Calculated properties

Task: estimate the r2SCAN result for vacancy-mediated migration of In in zirconium (space group #194) (substituting for Zr, as a complex with a vacant Zr site).
Answer: In magnetic moment in the lowest-energy configuration 0 μ_B, ground-state relaxation volume -12.7 Å3 and shortest In-Zr distance in the lowest-energy state 3.14 Å